{"compound": "Ca2HgI4 (calcium mercury iodide)", "space_group": "R-3m", "system": "two-dimensional structure, 2 layers thick", "method": "HISS+SOC", "calculated minimum direct band gap [eV]": 4.237, "directionally averaged hole effective mass (harmonic mean) [m_0]": 2.451}
{"compound": "BaSr4O5 (barium strontium oxide)", "space_group": "C2/m", "method": "HSE06", "calculated minimum direct band gap [eV]": 4.443}
{"compound": "AsNbO4", "space_group": "P-1", "system": "two-dimensional structure, number of layers: 1", "method": "HISS+SOC", "calculated minimum direct band gap [eV]": 5.211, "directionally averaged hole effective mass (harmonic mean) [m_0]": 1.881}
{"compound": "AgZn2GaS4", "system": "(100) film, about 11 Å thick ({110} on the underlying tetragonal axes), with Te for the outermost S", "method": "HSE06", "calculated minimum direct band gap [eV]": 1.966}
{"compound": "BaPb2C2O6F2", "space_group": "R-3m", "system": "sheet, 3 layers", "method": "HSE12s", "calculated minimum direct band gap [eV]": 5.577}
{"compound": "Hf5S6Se4", "space_group": "C2/m", "system": "two-dimensional structure, 2 layers thick", "method": "HSE06+D3(BJ)", "calculated minimum direct band gap [eV]": 1.733, "directionally averaged hole effective mass (harmonic mean) [m_0]": 0.231}
{"compound": "InAlPSb", "space_group": "P3m1", "system": "(11-20) surface, 8.5 Å film", "method": "HSE06@PBE", "calculated minimum direct band gap [eV]": 1.848}
{"compound": "BaSI", "space_group": "C2/m", "system": "(010) surface, slab thickness = 6.4 Å", "method": "HSEsol+SOC", "calculated minimum direct band gap [eV]": 3.196}
{"compound": "RbK3Na2As2", "space_group": "P3m1", "method": "LDA", "remark": "doubtful: the gap is so narrow that the bands may be crossed or inverted", "calculated minimum direct band gap [eV]": 0.052}
{"compound": "anti-PbCl2-type cesium sulfide", "system": "(110) surface, slab thickness = 13.5 Å", "method": "PBEsol", "calculated minimum direct band gap [eV]": 1.726}
{"compound": "actinium oxychloride (AcOCl)", "space_group": "P4/nmm", "system": "(100) surface, slab thickness = 8.4 Å", "method": "HSE06", "calculated minimum direct band gap [eV]": 5.337}
{"compound": "orthorhombic cesium permanganate", "system": "(001) surface, slab thickness = 7.9 Å", "method": "HISS+SOC", "calculated minimum direct band gap [eV]": 4.322}